Calculated properties

## monoclinic Cu₇Zn [P2/m, no. 10], -3% [100] uniaxial strain
PBEsol results
longest Zn–neighbour distance in the first coordination sphere: 2.593 angstrom
average transverse strain: 1.210 %

## MgHgZnTe3 [Imm2], +1% uniaxial strain along [010]
PBEsol results
longest Zn–neighbour distance in the first coordination sphere: 2.667 angstrom
average transverse strain: -0.333 %

## orthorhombic CdZn₃S₂Se₂ [Cmm2, no. 35], +1.6% isotropic strain within the (100) plane
PBE results
longest Zn–neighbour distance in the first coordination sphere: 2.500 angstrom
out-of-plane strain normal to (100): -1.189 %

## Cd5ZnSSe5 [Pm], +3.6% uniaxial strain along [010]
PBE results
longest Zn–neighbour distance in the first coordination sphere: 2.530 angstrom
average transverse strain: -1.202 %

## orthorhombic ordered Cd₀.₂₅Zn₀.₇₅O [Amm2, no. 38], +3% isotropic strain within the (001) plane
PBE results
longest Zn–neighbour distance in the first coordination sphere: 2.076 angstrom
out-of-plane strain normal to (001): -4.793 %

## orthorhombic ZnPtO₃ [Cmcm, no. 63], at 2 gigapascals
r2SCAN results
longest Zn–neighbour distance in the first coordination sphere: 2.031 angstrom
volume change: -1.188 %

## orthorhombic Ca₂PtZn [Amm2, no. 38], -1.6% [010] uniaxial strain
PBE results
longest Zn–neighbour distance in the first coordination sphere: 2.587 angstrom
average transverse strain: 0.504 %

## monoclinic Cd₂SnZnO₄ [Pm, no. 6], +2.4% isotropic strain within the (001) plane
r2SCAN+D3(BJ) results
longest Zn–neighbour distance in the first coordination sphere: 2.054 angstrom
out-of-plane strain normal to (001): -3.487 %

## MgZnS2 [Cm], -1.2% biaxial strain in the (001) plane
r2SCAN results
longest Zn–neighbour distance in the first coordination sphere: 2.345 angstrom
out-of-plane strain normal to (001): 0.927 %

## K4ZnP2 [C2221]
r2SCAN results
longest Zn–neighbour distance in the first coordination sphere: 2.189 angstrom

## tetragonal CoAgZn₂ [P4/mmm, no. 123], +1% isotropic strain within the (001) plane
PBE results
remark: doubtful
longest Zn–neighbour distance in the first coordination sphere: 2.893 angstrom

## orthorhombic ordered ZnSe₀.₆Te₀.₄ [Imm2, no. 44], +1% [001] uniaxial strain
r2SCAN results
longest Zn–neighbour distance in the first coordination sphere: 2.636 angstrom
average transverse strain: -0.347 %

## orthorhombic Mg₂Zn₂TeSe₃ [Fmm2, no. 42], +1.5% isotropic strain within the (001) plane
PBE results
longest Zn–neighbour distance in the first coordination sphere: 2.668 angstrom
out-of-plane strain normal to (001): -1.835 %

## orthorhombic CaCdZn₂O₄ [Amm2, no. 38]
PBEsol results
longest Zn–neighbour distance in the first coordination sphere: 2.013 angstrom

## monoclinic CdZnW₂O₈ [P2, no. 3], at 5 gigapascals
PBEsol results
longest Zn–neighbour distance in the first coordination sphere: 2.225 angstrom
volume change: -3.232 %

## monoclinic Cd₂Zn₂Se₃Te [Cm, no. 8], -1.5% isotropic strain within the (001) plane
r2SCAN results
longest Zn–neighbour distance in the first coordination sphere: 2.598 angstrom
out-of-plane strain normal to (001): 1.526 %

## monoclinic MgZn₂O₃ [Cm, no. 8], +1.2% isotropic strain within the (100) plane
PBEsol results
longest Zn–neighbour distance in the first coordination sphere: 1.996 angstrom
out-of-plane strain normal to (100): -1.379 %

## monoclinic CaMgZn₄As₄ [P2/m, no. 10], -2.4% isotropic strain within the (001) plane
PBEsol results
longest Zn–neighbour distance in the first coordination sphere: 2.911 angstrom
out-of-plane strain normal to (001): 1.623 %

## beta-NaFeO2-type ZnGeN₂, -1% isotropic strain within the (001) plane
PBE results
longest Zn–neighbour distance in the first coordination sphere: 2.060 angstrom
out-of-plane strain normal to (001): 0.463 %

## orthorhombic ZnSnPAs [I2₁2₁2₁, no. 24], -2% isotropic strain within the (001) plane
PBE results
longest Zn–neighbour distance in the first coordination sphere: 2.477 angstrom
out-of-plane strain normal to (001): 1.867 %

## ZnV2O6 [C2], +0.8% biaxial strain in the (001) plane
PBE results
remark: doubtful: this method may have relaxed the cell to another structure than the given one
longest Zn–neighbour distance in the first coordination sphere: 1.962 angstrom
out-of-plane strain normal to (001): -0.539 %

## triclinic Cu₂ZnSnS₃Se [P1, no. 1], +2.4% [010] uniaxial strain
r2SCAN results
longest Zn–neighbour distance in the first coordination sphere: 2.453 angstrom
average transverse strain: -0.908 %

## Nb4Zn3Al6Si3 [Pmm2], -1% biaxial strain in the (010) plane
PBEsol results
longest Zn–neighbour distance in the first coordination sphere: 2.905 angstrom
out-of-plane strain normal to (010): 0.728 %

## monoclinic MgCd₃Zn₂O₆ [Cm, no. 8], +1.6% isotropic strain within the (001) plane
PBE results
longest Zn–neighbour distance in the first coordination sphere: 2.054 angstrom
out-of-plane strain normal to (001): -2.314 %